Task: estimate the DFT (PBEsol) result for the L10 VRh (101) surface (4.3 Å film) (remark: doubtful: the cells may differ in a second way, such as a distortion that only some of them made, so their differences needn't come from the stated change).
Answer: surface energy 2.47 J/m²

Task: estimate the DFT (r2SCAN) result for the monoclinic CaAuGa (001) surface (C2/m, monoclinic) (10.7 Å film).
Answer: surface energy 0.65 J/m²

Task: estimate the PET-MAD-S 1.6 (machine-learned potential) result for a titanium-on-tantalum substitution in orthorhombic TaIrSi (Pnma, orthorhombic) (1 in 8).
Answer: energy of substitution -0.72 eV

Q: What does DFT (r2SCAN) give for the (001) surface of Nb2MoGe6 (C222) (20.1 Å film)?
A: The D(E) averaged from about 0.2 eV below to about 0.2 eV above EF is 0.499 states/eV per atom.

Q: What does hybrid DFT (HSE06) give for the tetragonal TaCuZn₂ (110) surface (P4mm, tetragonal) (5.9 Å film) (remark: doubtful: it includes the strain energy of another functional's geometry)?
A: The surface energy is 1.83 J/m².

Task: estimate the HSE12s result for orthorhombic Ca₂PtAu (Amm2, orthorhombic).
Answer: theoretical band gap 0.00 eV

Q: What does DFT (PBEsol) give for AlB2P2As (P21)?
A: The theoretical HOMO-LUMO gap is 0.064 eV.

Task: estimate the DFT (r2SCAN) result for a neutral oxygen vacancy defect in cubic antiperovskite Rb₃AuO (40-atom cell).
Answer: average outward breathing displacement of the defect's nearest neighbours 0.210 Å and displacement d_max of the most displaced host atom 0.210 Å

Q: What does MS-B86bl give for the (001) surface of Ag3Te2 (P-421m) (20.5 Å film)?
A: The D(E) averaged from about 0.2 eV below to about 0.2 eV above EF is 0.694 states/eV per atom.

Q: What does hybrid DFT (HSE06) give for a neutral platinum antisite on the ruthenium site in orthorhombic RuCo₂PtAl₄ (Cmmm, orthorhombic) (32-atom cell)?
A: The D(E) averaged from about 0.4 eV below to about 0.4 eV above EF is 0.225 states/eV per atom, the degree of spin polarisation around EF is 8.59 %, the total magnetic moment per cell is 6.451 μ_B and the maximum spin magnetic moment on a single atom is 1.276 μ_B.

Task: estimate the DFT (r2SCAN) result for a neutral sulfur vacancy defect (3-fold site) in tetragonal In₅S₈ (I-4m2, tetragonal) (26-atom cell).
Answer: average outward breathing displacement of the defect's nearest neighbours 0.314 Å and displacement d_max of the most displaced host atom 0.336 Å

Q: What does PET-OMat-S (machine-learned potential) give for a calcium-on-sodium substitution in monoclinic Rb₂Na₂ThO₄ (C2/m, monoclinic) (1 in 6)?
A: The energy of substitution is -1.54 eV.

Q: What does hybrid DFT (HSE06) give for a neutral Pd vacancy in Sc4Ru3Pd (P4/mmm) (32-atom cell)?
A: The D(E) averaged from about 0.4 eV below to about 0.4 eV above EF is 0.407 states/eV per atom.

Task: estimate the PET-OMat-S (machine-learned potential) result for monoclinic Sr₃MgHf₂Zr₂Sb₈ (C2/m, monoclinic).
Answer: ΔHf -0.64 eV atom⁻¹

Task: estimate the hybrid DFT (HSE06) result for monoclinic ordered GaP₀.₅As₀.₅ (P2₁/m, monoclinic).
Answer: unit-cell edge length a 6.822 Å, unit cell dimension b 3.934 Å, lattice constant c 6.910 Å, crystal density 4.653 g/cc, mean nearest-neighbour distance 2.355 Å and mean nearest-neighbour (NN) distance of gallium for a coordination number of 4 2.443 Å

Task: estimate the DFT (PBEsol) result for the orthorhombic InAl₂As₃ (100) surface (Pmn2₁, orthorhombic) (12.3 Å film).
Answer: theoretical band gap 1.03 eV

Q: What does M06-HF give for monoclinic Ag₂ZnSiO₄ (Pc, monoclinic)?
A: The theoretical largest energy gap near the Fermi level is 10.02 eV and the theoretical HOMO-LUMO gap is 10.02 eV.

Task: estimate the HISS result for a neutral Au-on-La antisite (site 1 of 3) in La5Rh2Au (Fmmm) (32-atom cell).
Answer: D(E) averaged from about 0.4 eV below to about 0.4 eV above EF 0.745 states/eV per atom

Task: estimate the MEAM (force field) result for the rhombohedral MnFeNi₂ (11-20) surface (R3m, rhombohedral) (7.3 Å film).
Answer: surface energy 1.94 J/m²

Task: estimate the vdW-DF2 result for orthorhombic Pd₄Pt₂Ge₃ (Amm2, orthorhombic).
Answer: D(E) averaged from about 0.4 eV below to about 0.4 eV above EF 0.318 states/eV per atom

Task: estimate the HLE17 result for the (010) surface of Al2B3As3Sb2 (Imm2) (7.5 Å film) (remark: doubtful: the cells may differ in a second way, such as a distortion that only some of them made, so their differences needn't come from the stated change).
Answer: D(E) averaged from about 0.2 eV below to about 0.2 eV above EF 0.184 states/eV per atom

Q: What does r²SCAN-L give for Ir substituting for Ru in SrRu2P2 (I4/mmm) (1 in 10) (remark: doubtful: it includes the strain energy of another functional's geometry)?
A: The energy of substitution is 0.04 eV.

Task: estimate the PBEsol+SOC result for the cubic UGe₃ (111) surface (Pm-3m, cubic) (7.2 Å film).
Answer: D(E) averaged from about 0.2 eV below to about 0.2 eV above EF 1.869 states/eV per atom

Task: estimate the DFT (PBEsol) result for a cadmium-on-gallium substitution in trigonal MoMnGaC (P-3m1, trigonal) (1 in 8).
Answer: energy of substitution 0.99 eV